Calculated properties

DFT-PBEsol predicts that Zr(Ti) in TiNbO4 (I-4m2) (sublattice concentration 1/5) has a lattice constant a of 3.917 Å, a lattice constant c of 9.730 Å, a mean distance from the doped site to its 6 nearest neighbours of 2.083 Å and a change in volume per atom of 2.558 %.

PBE+D3(BJ) predicts that Bi(Se) in NbSSe (P-6m2) (sublattice concentration 1/8) has a lattice constant a of 3.316 Å, a lattice constant c of 12.54 Å, a mean distance from the doped site to its 3 nearest neighbours of 3.029 Å and a change in volume per atom of -0.019 %.